{"compound": "hydroxyl-terminated α-Al2O3(0001), 15.3 bridging OH per nm²", "system": "reaction O-H* + SiMe3(OMe) → O-SiMe3* + MeOH (first ligand exchange), cell cross-section 1.37 nm² parallel to the surface", "method": "rev-vdW-DF2//r²SCAN+rVV10", "remark": "not checked against measurements", "binding energy before reaction (negative if bound) [eV]": -0.65, "energy of reaction between isolated reactants and isolated products [eV]": 1.50, "energy of reaction from isolated reactants to isolated products, at the best site identified [eV]": 0.02, "reaction energy from separated reactants to adsorbed products, before desorption [eV]": 0.84, "energy needed to release the adsorbed product into the gas phase [eV]": 0.66}
{"compound": "bare (110) face of NiAl", "system": "surface Al atom (bonded to 6 Ni and 4 Al, and to Ga of the adsorbate; 0.1 Å above the adsorbate-free surface's top heavy atom) beside intact adsorbed GaEt3, adsorbed at a surface density of 1.08 × 10¹⁴ per cm²", "method": "PBEsol ΔSCF on r²SCAN+rVV10 geometries", "remark": "its lab check passed, but had no case like this; at best metastable, as a reacted form is lower", "aluminum 2p3/2 core-electron binding energy shift (ΔCEBE) from the same level in the substrate [eV]": 0.34}
{"compound": "the reactant complex of the gas-phase oxidative addition Rh(acac)(CO) + N2H4 → Rh(acac)(NH2)2(CO)", "system": "singlet; acac: acetylacetonate", "method": "PBE0-D3(BJ)//ωB97X-D3(BJ)", "remark": "not checked against measurements", "H(298 K) − ΣH(free reactants, 298 K) [kJ/mol]": -168.2}
{"compound": "IrLi", "space_group": "P-6m2", "system": "(0001)-oriented single crystal, current direction [11-20], completely diffuse boundary scattering at the surfaces", "method": "r²SCAN + a Boltzmann size-effect model", "remark": "not checked against measurements; its bulk resistivity comes from a calculation that missed its lab check", "thin-film resistivity at 295 K and 5 nm thickness [μΩ-cm]": 6.89, "thin-film resistivity at 295 K and 10 nm thickness [μΩ-cm]": 6.64, "thin-film resistivity at 295 K and 20 nm thickness [μΩ-cm]": 6.51}